First-principles data

Q: What does DFT (r2SCAN) give for K2CaZn2Te4 in C2/m?
A: The wavenumber of the lowest-lying optical phonon at the Brillouin zone centre (negative if imaginary) is 48.31 cm⁻¹, the mean electronic dielectric constant ε_∞ is 5.430 and the zero-frequency electronic refractive index (directional average) is 2.330.

Task: estimate the DFT (r2SCAN) result for TiSi2-type titanium digermanide.
Answer: wavenumber of the lowest-lying optical phonon at the Brillouin zone centre (negative if imaginary) 96.71 cm⁻¹

Task: estimate the DFT (r2SCAN) result for F6 Li2 Te1 in P-31m.
Answer: wavenumber of the lowest-lying optical phonon at the Brillouin zone centre (negative if imaginary) -65.05 cm⁻¹

Q: What does PET-OMat-S (machine-learned potential) give for As1 Ge1 Ru2 Sr1 in I4mm ((001)-plane biaxial strain: +3%, cell clamped out of plane)?
A: The wavenumber of the lowest-lying optical phonon at the Brillouin zone centre (negative if imaginary) is 93.00 cm⁻¹.

Q: What does hybrid DFT (HSE06) give for B3 zinc monoxide (-0.8% axial strain in the [110] direction)?
A: The wavenumber of the lowest-lying optical phonon at the Brillouin zone centre (negative if imaginary) is 387.2 cm⁻¹.

Q: What does DFT (LDA) give for Te2 Tl1 Y1 in R3m?
A: The wavenumber of the lowest-lying optical phonon at the Brillouin zone centre (negative if imaginary) is 49.73 cm⁻¹.

Task: estimate the DFT (r2SCAN) result for aluminium diboride in P6/mmm (uniaxially strained by +1% along [0001], zero transverse strain).
Answer: wavenumber of the lowest-lying optical phonon at the Brillouin zone centre (negative if imaginary) 291.4 cm⁻¹

Q: What does HSEsol give for Al1 Hf1 In1 Nb1 in P4mm?
A: The wavenumber of the lowest-lying optical phonon at the Brillouin zone centre (negative if imaginary) is 98.06 cm⁻¹.

Task: estimate the DFT-PBEsol result for TlSeS in P21/c.
Answer: wavenumber of the lowest-lying optical phonon at the Brillouin zone centre (negative if imaginary) 23.70 cm⁻¹

Q: What does DFT-PBEsol give for Cr3 Fe1 Mo2 in R-3m (at a pressure of 4 GPa)?
A: The wavenumber of the lowest-lying optical phonon at the Brillouin zone centre (negative if imaginary) is 137.8 cm⁻¹.

Task: estimate the HSE06+D3 result for TeS2 in C2 (+4.5% shear strain between [001] and [010]).
Answer: wavenumber of the lowest-lying optical phonon at the Brillouin zone centre (negative if imaginary) 107.7 cm⁻¹

Task: estimate the DFT-PBEsol result for Mo1 O6 Y2 in I-42m.
Answer: wavenumber of the lowest-lying optical phonon at the Brillouin zone centre (negative if imaginary) 71.93 cm⁻¹, mean electronic dielectric constant ε_∞ 4.163, zero-frequency electronic refractive index (directional average) 2.040 and refractive index difference n_e − n_o -0.028